Calculated properties

| compound | symmetry | case | method | result |
|---|---|---|---|---|
| Cu2PdO4 | C2/m | (100) surface | r2SCAN | work function 6.1 eV |
| Rb$_2$Zn$_2$BeSe$_4$ | Ibam, no. 72 | - | HSE06 | formation energy -1.1 eV/atom |